[r2SCAN ΔSCF on r2SCAN+rVV10 geometries] clean m-HfO2(-111), F atom (in F4W; bonded to W, and to Hf of the surface; F-W 2.25 Å, F-surface Hf 2.06 Å) of the adsorbed product of the step WF5* → WF4* + F* (earlier: WF6 dissociates at its bond to F), coverage 0.76 × 10¹⁴ cm⁻² (remark: its lab check passed, but had no case like this; the product may have lower forms): core-level F 1s binding energy (from the vacuum level of the adsorbate-free surface, calibrated to one measured line) = 690.08 eV
[PBEsol ΔSCF on r2SCAN+rVV10 geometries] AlN(0001) with 3/4 ML of F (1 ML = one per top-layer Al atom), surface F atom (bonded to Al; 0.1 Å below the adsorbate-free surface's top heavy atom; one of 4 alike) beside intact adsorbed Hf(NMe2)4, coverage 1.00 × 10¹⁴ cm⁻² (remark: its lab check passed, but had no case like this; the slab has an unscreened polarization field; partly dissociated, with a bond stretched by over 18%; the slab's own field lowers the top's lines by roughly 0.55 eV against the substrate's; a bond of the surface opens): core-level F 1s binding energy (from the vacuum level of the adsorbate-free surface, calibrated to one measured line) = 690.36 eV
[HSE06 ΔSCF on r2SCAN+rVV10 geometries] fluorinated wurtzite ZnO(10-10) with 11.9 F per nm², surface F atom (bonded to Zn, and to Ta of the adsorbate; 1.0 Å below the adsorbate-free surface's top heavy atom) beside reacted TaCl5 (split into Cl4Ta (on F, O and Zn) and Cl (on Zn)), coverage 0.75 × 10¹⁴ cm⁻² (remark: its lab check passed, but had no case like this; the surface is metastable, as it has a lower form; other products may be lower): core-level F 1s binding energy (from the vacuum level of the adsorbate-free surface, calibrated to one measured line) = 692.12 eV